Simulation summary

| formula | system | theory | remark | result |
|---|---|---|---|---|
| MoOF4 on B-precovered Mo(110) (23.2 B/nm²) | 1.12 nm² cell | rev-vdW-DF2 | this method missed its lab check on clean surfaces | adsorption energy E_ads (negative = bound) -0.43 eV |
| CH2F2 adsorbed on the hydroxylated α-Al2O3 (0001) surface (15.3 bridging OH nm⁻²) | coverage 0.73 per nm², intact | RPBE-D3//r2SCAN+rVV10 | not checked against measurements | adsorption energy (negative if bound) -0.34 eV |
| adsorbed HCN on alpha-cristobalite SiO2(101), 4.9 single SiOH/nm² | coverage 0.61 per nm², intact | rev-vdW-DF2//r2SCAN+rVV10 | the same calculation in r2SCAN+rVV10 missed its lab check | adsorption energy (negative if bound) -0.56 eV |
| EtOH adsorbed on Si(100)-(2×1), with one Cl on each dimer atom | coverage 0.85 per nm², intact | RPA@PBEsol//r2SCAN+rVV10 | not checked against measurements | adsorption energy (negative if bound) -0.17 eV |
| H2O2 adsorbed on β-Si3N4(0001) with 6.0 NH2 and 6.0 NH per nm² | coverage 0.67 per nm², intact | ωB97M-V//r2SCAN+rVV10 | not checked against measurements | adsorption energy (negative if bound) -0.61 eV |
| atomic H adsorbed on hydroxylated monoclinic HfO2(-111), with 2.3 terminal OH, 2.3 bridging OH and 2.3 H2O per nm² | coverage 0.76 per nm² | r2SCAN+rVV10 | not checked against measurements | adsorption energy (negative if bound) -0.60 eV; E_ads (vs. ½ H2) 1.74 eV |
| SiCl4 adsorbed on the clean anatase TiO2(001) surface | coverage 0.78 per nm², intact | rev-vdW-DF2//r2SCAN+rVV10 | not checked against measurements; the real surface's reconstruction is left out; at best metastable, as a reacted form is lower in r2SCAN+rVV10 | adsorption energy (negative if bound) -1.62 eV |
| fluorinated m-ZrO2(-111) (18.0 F/nm²) with adsorbed H2S | coverage 0.75 per nm², intact | ωB97M-V//r2SCAN+rVV10 | not checked against measurements; the surface is metastable, as it has a lower form; a bond of the surface opens | adsorption energy (negative if bound) -0.63 eV |
| SiHI3 on Si-terminated C54-TiSi2(111) | - | r2SCAN+rVV10//rev-vdW-DF2 | the same calculation in rev-vdW-DF2 missed its lab check; some starts fell apart, so it may be short-lived | adsorption energy E_ads (negative = bound) -0.64 eV; reaction energy to form it from the gases HI, SiH4 and H2 -2.75 eV |
| AlCl2I adsorbed on the Al/Co termination of CoAl(110) | - | rev-vdW-DF2 | this method missed its lab check; a pose with a barely broken bond is lower; some starts fell apart, so it may be short-lived | adsorption energy E_ads (negative = bound) -2.45 eV; E_form using solid Al and HCl, HI and H2 gases as references -5.35 eV |
| adsorbed H2 on Ir(111) with preadsorbed CH at 7.8 per nm² | 1.03 nm² cell | r2SCAN+rVV10//rev-vdW-DF2 | the same calculation in rev-vdW-DF2 missed its lab check on clean surfaces | adsorption energy E_ads (negative = bound) -0.15 eV; ΔE_ads relative to the clean surface (positive = weaker adsorption) -0.10 eV |
| Hf(NMe2)4 adsorbed on hydroxylated β-Ga2O3(010), with 5.8 terminal OH and 5.8 bridging OH per nm² | coverage 0.73 per nm², intact | RPBE-D3//r2SCAN+rVV10 | not checked against measurements; at best metastable, as a reacted form is lower in r2SCAN+rVV10 | adsorption energy (negative if bound) -1.40 eV |
| CF2 adsorbed on bare α-MoO3(010) | coverage 0.77 per nm², intact | HSE06-D3//r2SCAN+rVV10 | not checked against measurements; electrons probably enter the slab's conduction band, so it's sensitive to the cell and method | adsorption energy (negative if bound) -2.08 eV |
| CH3CH(CH3)OH on the (0001) surface of ruthenium | - | r2SCAN+rVV10//rev-vdW-DF2 | the same calculation in rev-vdW-DF2 missed its lab check | adsorption energy E_ads (negative = bound) -1.10 eV; reaction energy to form it from the gases CH4, H2O and H2 1.27 eV |
| (2,4-dimethylpentadienyl)(ethylcyclopentadienyl)ruthenium adsorbed on bare Co(0001) | coverage 0.68 per nm², intact | r2SCAN+rVV10 | this method missed its lab check; partly dissociated, with a bond stretched by over 18%; at best metastable, as a reacted form is lower in r2SCAN+rVV10 | adsorption energy (negative if bound) -2.07 eV |
| H2 adsorbed on Si-terminated tetragonal MoSi2(112) precovered with 3.2 CH per nm² | 1.24 nm² cell | rev-vdW-DF2 | this method missed its lab check on clean surfaces | adsorption energy E_ads (negative = bound) -0.08 eV; ΔE_ads relative to the clean surface (positive = weaker adsorption) -0.02 eV |
| Rh(acac)(CO)2 adsorbed on Rh(111) precovered with 7.6 O per nm² | 1.57 nm² cell, acac: acetylacetonate | r2SCAN+rVV10//rev-vdW-DF2 | the same calculation in rev-vdW-DF2 missed its lab check on clean surfaces; the layer rearranges into a higher form than its reference, and a lower one may exist; the search may have missed a lower arrangement of the layer; the slab's lower magnetic state isn't used | adsorption energy E_ads (negative = bound) -2.17 eV; ΔE_ads relative to the clean surface (positive = weaker adsorption) 1.77 eV |